Simulation summary

r²SCAN+rVV10 run on hydroxylated β-Ga2O3(010), with 5.8 terminal OH and 5.8 bridging OH per nm², etch step *Ga + *OH + HF(g) + H2O(g) → *Ga-F + H2O(g) + H2O(g) (HF turning OH into H2O, with H2O as the proton's relay), 1.37 nm² cell finished: highest occupied level of the slab (before the step, relative to vacuum) = -6.92 eV, lowest unoccupied level of the slab (before the step, relative to vacuum) = -3.52 eV, highest occupied level of the slab (after the step, with any gaseous product gone, relative to vacuum) = -7.18 eV, lowest unoccupied level of the slab (after the step, with any gaseous product gone, relative to vacuum) = -3.88 eV
r²SCAN+rVV10 run on α-cristobalite SiO2(101) with 4.9 single silanols per nm², reaction O-SiH3* + Me2NNH2 → O-SiH2(NHNMe2)* + H2 (co-reactant's ligand exchange; following O-H* + SiH3(NiPr2) → O-SiH3* + HNiPr2; the grafted Si is bonded to one O of the surface), 1.63 nm² cell finished: highest occupied level of the slab (before the step, relative to vacuum) = -8.12 eV, lowest unoccupied level of the slab (before the step, relative to vacuum) = -1.52 eV, change in the cell's outward dipole (at the transition state, from the surface before the step) = 0.51 e Å
r²SCAN+rVV10 run on (2×1) dimer reconstruction of silicon (100) bearing one chemisorbed hydrogen atom on each dimer atom, reaction Si-H* + AlH3(NMe3) → Si-AlH2(NMe3)* + H2 (ligand exchange on a hydrogen-ended surface), 1.18 nm² supercell (remark: its k-points omit Γ, so the gap may be too wide) finished: highest occupied level of the slab (before the step, relative to vacuum) = -5.25 eV, lowest unoccupied level of the slab (before the step, relative to vacuum) = -3.56 eV, highest occupied level of the slab (after the step, with any gaseous product gone, relative to vacuum) = -4.26 eV
r²SCAN+rVV10 run on bare In0.5Ga0.5As(110), etch step NF3(g) → F (on 1 In) + NF2 (on 1 As) (NF3 breaking its N-F bond), 1.46 nm² cell (remark: its k-points omit Γ, so the gap may be too wide; the alloy is an ordered stand-in) finished: highest occupied level of the slab (before the step, relative to vacuum) = -5.39 eV, lowest unoccupied level of the slab (before the step, relative to vacuum) = -3.75 eV
r²SCAN+rVV10 run on (0001)-oriented beta-Si3N4 with surface concentrations of 6.0 NH2/nm2 and 6.0 NH/nm2, reaction N-ZrCl2(NH2)* + NH3 → N-ZrCl(NH2)2* + HCl (co-reactant's ligand exchange; following N-H* + ZrCl4 → N-ZrCl3* + HCl and then N-ZrCl3* + NH3 → N-ZrCl2(NH2)* + HCl; the grafted Zr is bonded to one N and three NH2 of the surface), 1.50 nm² supercell finished: highest occupied level of the slab (before the step, relative to vacuum) = -5.60 eV, lowest unoccupied level of the slab (before the step, relative to vacuum) = -2.11 eV, highest occupied level of the slab (after the step, with any gaseous product gone, relative to vacuum) = -5.23 eV, lowest unoccupied level of the slab (after the step, with any gaseous product gone, relative to vacuum) = -1.27 eV
r²SCAN+rVV10 run on clean w-ZnO(10-10), etch step NF3(g) → F (on 1 Zn) + F (on 2 Zn) + NF (on 1 O), with the surface's Zn-O formed, and Zn-O parted (NF3 breaking its N-F bond), 1.34 nm² surface cell finished: highest occupied level of the slab (before the step, relative to vacuum) = -5.91 eV, lowest unoccupied level of the slab (before the step, relative to vacuum) = -4.68 eV, change in the cell's outward dipole (at the transition state, from the surface before the step) = 0.03 e Å
r²SCAN+rVV10 run on (111) surface of germanium with every outermost atom terminated by a single hydrogen atom, etch step (*Ge)2GeF2 → the surface without it + GeF2(g) (GeF2 leaving; once the site has reacted with 1 HF), 1.25 nm² surface cell (remark: its k-points omit Γ, so the gap may be too wide) finished: highest occupied level of the slab (before the step, relative to vacuum) = -5.20 eV, lowest unoccupied level of the slab (before the step, relative to vacuum) = -3.65 eV, highest occupied level of the slab (after the step, with any gaseous product gone, relative to vacuum) = -4.78 eV, lowest unoccupied level of the slab (after the step, with any gaseous product gone, relative to vacuum) = -4.37 eV
r²SCAN+rVV10 run on H-terminated diamond(111), one H per top-layer C atom, etch step (*C)3CH + H2O(g) → (*C)2CH(OH) + *CH (H2O breaking the C-C back bond), 0.88 nm² surface cell (remark: its k-points omit Γ, so the gap may be too wide) finished: highest occupied level of the slab (before the step, relative to vacuum) = -3.98 eV, lowest unoccupied level of the slab (before the step, relative to vacuum) = -0.59 eV
r²SCAN+rVV10 run on GaN(10-10) with all top-layer Ga and N atoms singly terminated by NH2 and H, respectively, etch step *Ga + *NH2 + HCl(g) → *Ga-Cl + NH3(g) (HCl turning NH2 into NH3), 0.99 nm² surface cell finished: highest occupied level of the slab (before the step, relative to vacuum) = -5.09 eV, lowest unoccupied level of the slab (before the step, relative to vacuum) = -2.53 eV, highest occupied level of the slab (after the step, with any gaseous product gone, relative to vacuum) = -5.49 eV, lowest unoccupied level of the slab (after the step, with any gaseous product gone, relative to vacuum) = -2.91 eV
r²SCAN+rVV10 run on (-111) surface of monoclinic HfO2, hydroxylated with 2.3 terminal and 2.3 bridging OH plus 2.3 H2O per nm², reaction O-H* + Hf(NEtMe)4 → O-Hf(NEtMe)3* + HNEtMe (first ligand exchange), 1.31 nm² supercell finished: highest occupied level of the slab (before the step, relative to vacuum) = -6.56 eV, lowest unoccupied level of the slab (before the step, relative to vacuum) = -1.74 eV, change in the cell's outward dipole (at the transition state, from the surface before the step) = 0.20 e Å
r²SCAN+rVV10 run on α-Al2O3(0001) bearing 5.1 terminal OH and 5.1 bridging OH per nm² (hydroxylated), reaction O-H* + WF6 → O-WF5* + HF (first ligand exchange), 1.37 nm² supercell finished: highest occupied level of the slab (after the step, with any gaseous product gone, relative to vacuum) = -7.78 eV, lowest unoccupied level of the slab (after the step, with any gaseous product gone, relative to vacuum) = -5.12 eV, change in the cell's outward dipole (after the step, with any gaseous product gone, from the surface before the step) = -0.24 e Å
r²SCAN+rVV10 run on (110)-oriented Si with an otherwise H-saturated surface, reaction SnH3* + H* → SnH2* + H2(g) (elimination from an adsorbed fragment; the group's H leaves with the other site's H) at two bonded surface atoms (Ge-SnH3 and Ge-H), 1.25 nm² supercell (remark: its k-points omit Γ, so the gap may be too wide) finished: highest occupied level of the slab (before the step, relative to vacuum) = -5.34 eV, lowest unoccupied level of the slab (before the step, relative to vacuum) = -3.29 eV
r²SCAN+rVV10 run on 4H-SiC(0001) with a single hydrogen atom chemisorbed on each first-layer Si atom, etch step (*C)3Si• + XeF2(g) → (*C)3SiF + XeF(g) (the dangling bond taking F from XeF2), 0.98 nm² surface cell (remark: on the hexagonally stacked one of this polytype's two terraces) finished: highest occupied level of the slab (before the step, relative to vacuum) = -5.37 eV, lowest unoccupied level of the slab (before the step, relative to vacuum) = -3.63 eV, highest occupied level of the slab (after the step, with any gaseous product gone, relative to vacuum) = -6.31 eV, lowest unoccupied level of the slab (after the step, with any gaseous product gone, relative to vacuum) = -3.49 eV
r²SCAN+rVV10 run on AlN(10-10), with one OH on each top Al and one H on each top N, etch step *Al + *NH2 + HCl(g) → *Al-Cl + NH3(g) (HCl turning NH2 into NH3; once the site has reacted with 1 HCl), 0.93 nm² cell (remark: the surface is metastable, as it has a lower form) finished: highest occupied level of the slab (before the step, relative to vacuum) = -7.06 eV, lowest unoccupied level of the slab (before the step, relative to vacuum) = -2.21 eV